Ni₃Pt₃CoPd (space group P4̄m2, no. 115) by LDA → E_f -0.03 eV atom⁻¹